{"compound": "uranium vanadium nitride (UVN3)", "space_group": "#62", "method": "DFT (r2SCAN)", "calculated density [g/cm3]": 9.99, "cohesive energy per atom [eV/atom]": 6.25, "total DOS at the Fermi energy [per eV per atom]": 0.621}